Q: What does DFT-PBEsol give for Rb3TaO8 (I-42m)?
A: The compression modulus is 31 GPa.

Task: estimate the DFT-r2SCAN result for Ca3Co4Ge4 (I-43m).
Answer: compression modulus 83 GPa